| Crystal | Case | Functional | Remark | Log10 of the uptake rate on W(110) over that on InGaZnO4 (150 °C) |
|---|---|---|---|---|
| bare W(110) versus amorphous InGaZnO4 with 6.9 OH per nm² | initial uptake of tetrakis(dimethylamido)hafnium after the inhibitor aniline (100 Pa; a full layer wherever it stays), precursor at 10 Pa | transition-state theory on rev-vdW-DF2//r²SCAN+rVV10 (no better than guessing on published processes) | this method missed its lab check on sticking probabilities; first steps on ideal surfaces, not a film's selectivity; one patch of a glass that a learned potential made; the slab has a lower form; this approach missed its lab check on selectivity; uptake on InGaZnO4 is rough; uptake on W(110) is rough | 33.9 |